First-principles data

r2SCAN+rVV10 gives hexagonal Hf5Ge3 (0001) on hexagonal Si3N4 (0001) a d_min (film–substrate) of 2.13 Å and an interface dipole potential of -1.22 eV.